Crystal  Symmetry  Functional  Result
In2Ga3P4Sb  Cm, monoclinic  r²SCAN  volume per atom 23.9 Å³/atom
In2ScLuN4  R-3m, rhombohedral  LAK  computed band gap 2.53 eV